VPd<sub>2</sub>Au (space group P4/mmm, #123), uniaxial strain ε = -1.5% along [100] by AM05 => density of states within about 0.2 eV of the Fermi level 0.862 states/eV per atom, mean Fermi velocity 4.240 10⁵ m/s
ordered RuGe<sub>0.5</sub>Sn<sub>0.5</sub> (space group P4/mmm, #123) by DFT-r2SCAN => resistivity from phonons at 300 K (in the basal plane) 9.601 μΩ cm, resistivity from phonons at 300 K (along c) 12.49 μΩ cm, electron-phonon coupling constant λ 0.259, electrons' mean free path at 300 K 20.65 nm
La<sub>3</sub>As<sub>2</sub>S (space group P-3m1, #164) by DFT-HSE06 => bulk modulus 74 GPa
AlLa2 (space group P4/mmm) by DFT-HSE06 => lowest optical phonon at the zone centre (negative if imaginary) 49.55 cm⁻¹
NaAuI<sub>2</sub> (space group P6<sub>3</sub>/mmc, #194) by r2SCAN0 => computed smallest direct gap 4.607 eV
MgCo<sub>5</sub> (space group P-62m, #189) by PET-OMat-S (machine-learned potential) => volume 12 Å³ per atom
AgAsSnS4 (space group Imma) by DFT-PBEsol => lowest optical phonon at the zone centre (negative if imaginary) 51.67 cm⁻¹
Cd<sub>3</sub>ZnSe<sub>3</sub>Te (space group Pm, #6), biaxially strained by -0.8% in the (010) plane by LC-ωPBE => computed smallest direct gap 6.216 eV
LaCu<sub>4</sub>In<sub>2</sub> (space group I4/mmm, #139) by vdW-DF2 => energy of formation -0.1 eV per atom
Ti<sub>2</sub>RuSi<sub>2</sub> (space group Immm, #71), biaxially strained by +1.6% in the (001) plane by DFT-r2SCAN (remark: without LO-TO splitting) => top optical phonon 467 cm⁻¹
ScNiF6 (space group R-3) by DFT-PBEsol (remark: doubtful; without LO-TO splitting) => top optical phonon 611 cm⁻¹
W4Se5Te3 (space group P3m1) by r2SCAN+rVV10 => density 9.338 g/cm³, mean distance to the nearest neighbour 2.598 Å, lattice constant a 3.384 Å, lattice constant c 27.13 Å, mean distance from the W site to its 6 nearest neighbours 2.605 Å
In<sub>4</sub>Al<sub>2</sub>AsBi<sub>5</sub> (space group P3m1, #156) by DFT-HSE06 => volume 35 Å³ per atom
LaN (space group P63/mmc), on the lattice of YN by optB88-vdW => density of states within about 0.2 eV of the Fermi level 0.243 states/eV per atom, mean Fermi velocity 3.551 10⁵ m/s
As2OSeS (space group P1, triclinic), -0.8% biaxial strain in the (010) plane by r2SCAN+D3(BJ) => volume 21 Å³ per atom
YLuO3 (space group R32) by DFT-PBEsol => static permittivity 16
TiRh<sub>5</sub> (space group Cmmm, #65), under 15 GPa pressure by DFT-PBEsol => density of states within about 0.2 eV of the Fermi level 0.994 states/eV per atom
BaSrBr<sub>2</sub>I<sub>2</sub> (space group Imma, #74) by optB86b-vdW (remark: doubtful: it includes the strain energy of another functional's geometry) => energy of mixing from BaBrI and SrBrI in the P4/nmm structure 5.209 meV/atom
Y<sub>4</sub>TiAl<sub>5</sub> (space group P4/mmm, #123) by r2SCAN+rVV10 => energy of formation -0.4 eV per atom
RbY<sub>2</sub>CsS<sub>4</sub> (space group P-6m2, #187) by PBEsol+SOC => mean electron mass 0.52 electron masses
Mg<sub>2</sub>CdSnTe<sub>4</sub> (space group P2/m, #10) by DFT-r2SCAN => highest zone-centre vibration of the computed cell 210.3 cm⁻¹
Sn2O3 (space group R-3), +2.4% biaxial strain in the (0001) plane, other dimensions held by DFT-HSE06 => computed smallest direct gap 3.370 eV
PtRhCu2 (space group Fm-3m) by DFT-r2SCAN => density of states within about 0.2 eV of the Fermi level 1.129 states/eV per atom, mean Fermi velocity 2.619 10⁵ m/s, spin polarisation near the Fermi level -72.76 %, largest spin moment on one atom 0.886 μB
Zr2SnPtSe8 (space group P3m1) by HSE12 => computed band gap 0.7 eV